| crystal | symmetry | system | theory | remark | result |
|---|---|---|---|---|---|
| trigonal dimagnesium silicate | P-3m1 | - | hybrid DFT (HSE06) | - | lattice constant a 5.947 Å; lattice constant c 4.775 Å |
| tetragonal ScMnSi | P4/nmm | (100)-oriented surface, 9.4 Å thick film | hybrid DFT (HSE06) | - | magnetic moment 1.1 μB per atom |
| CuAg3Ga2Al2Te8 | C2 | - | PET-OMAD-S (machine-learned potential) | - | volume 29 Å³ per atom |
| rhombohedral Ti3W4 | R-3m | - | PET-OMAD-S (machine-learned potential) | - | formation energy 0.0 eV per atom |
| rhombohedral IrPt3Sb8 | R-3 | neutral Pt vacancy defect, 24-atom cell, chemical potentials of the pure elements | DFT (PBEsol) | - | formation energy 3.2 eV |
| monoclinic RbKMoCl4Br2 | C2 | - | optPBE-vdW | doubtful: it includes the strain energy of another functional's geometry | formation energy -1.6 eV per atom |
| hexagonal Au2Ga2Sb | P6_3/mmc | (0001)-oriented surface, 6.4 Å thick film | DFT (r2SCAN) | - | mean distance to the nearest neighbour 2.663 Å; distance between the film's outermost nuclei 4.567 Å; shortest distance between two atoms 2.589 Å |
| tetragonal ZnNi2Se4 | I4_1/amd | Ga atom occupying a Zn lattice site, 1 in every 4 substituted | DFT (r2SCAN) | - | density of states within about 0.4 eV of the Fermi level 0.614 states/eV per atom |
| Pt4Ni5 | - | thin (100)-oriented layer, around 8 Å thick, {110} surface in the parent cubic setting | hybrid DFT (HSE06) | doubtful: the cells may be in different spin or electronic states, so their differences needn't come from the stated change | magnetic moment 0.8 μB per atom |
| rhombohedral Hf2Nb2TiC5 | R3m | neutral Hf vacancy defect (site 2 of 2), 40-atom cell, chemical potentials of the pure elements | r2SCAN+SOC | doubtful: it includes the strain energy of another functional's geometry | formation energy 6.7 eV |
| monoclinic HfTi3VN5 | Cm | neutral interstitial O, 30 atoms per supercell | DFT (r2SCAN) | - | largest shift of a host atom 0.370 Å |
| GaBNP | P3m1 | neutral B-on-Ga antisite, 36-atom cell, from the pure elements | hybrid DFT (HSE06) | doubtful: it includes the strain energy of another functional's geometry | formation energy 1.1 eV |
| orthorhombic V3W | Cmcm | - | DFT (PBEsol) | - | density of states within about 0.2 eV of the Fermi level 1.294 states/eV per atom |
| monoclinic Sc3Ag2Ga4 | C2/m | (001)-oriented surface, 7.3 Å thick film | HISS | - | density of states within about 0.2 eV of the Fermi level 0.510 states/eV per atom |
| trigonal CoAu2CuSn4 | P3m1 | neutral Sn vacancy defect (next to 3 Au and 3 Cu), 32 atoms per supercell | DFT (r2SCAN) | - | density of states within about 0.4 eV of the Fermi level 0.517 states/eV per atom |
| Nb7Ir6 | R-3m | - | DFT (r2SCAN) | - | density of states within about 0.4 eV of the Fermi level 0.811 states/eV per atom |
| monoclinic niobium(IV) oxide | P2_1/c | (001)-oriented surface, 10.1 Å thick film | HSE12s | doubtful: this k-mesh is coarse for a metal | electron affinity 3.9 eV |
| Ti3In | Pm-3m | (111) surface, 11.9 Å film | r2SCAN+SOC | - | calculated band gap 0.0 eV |
| hexagonal Y3PtAl3Si2 | P-62m | - | PET-OMAD-S (machine-learned potential) | - | elastic constant C44 82.75 GPa; Poisson's ratio (Hill average) 0.233; longitudinal speed of sound in a polycrystal 5.554 km/s; transverse speed of sound in a polycrystal 3.276 km/s; elastic Debye temperature 405.4 K |
| Sr2Pt4CuAl3 | P-4m2 | In substituting for Al (4-fold site), 1 in 12 | DFT (LDA) | - | density of states within about 0.4 eV of the Fermi level 0.441 states/eV per atom |
| orthorhombic K2HgTe2 | Ibam | Se atom occupying a Te lattice site, 1 in every 12 substituted | SevenNet-0 (machine-learned potential) | - | substitution energy -0.2 eV |
| B-type lutetium sesquioxide | - | (100)-oriented surface, 4.5 Å thick film | hybrid DFT (HSE06) | - | surface energy 1.3 J/m² |
| MgZn7SSe7 | Cm | neutral Se vacancy (site 5 of 5), 32-atom cell | r2SCAN50 | - | calculated widest gap near the Fermi level 4.859 eV; calculated gap between filled and empty levels 4.859 eV |
| monoclinic Sr2GeNAs | P2_1/m | (010)-oriented surface, 3.9 Å thick film | hybrid DFT (HSE06) | - | calculated smallest direct gap 1.515 eV |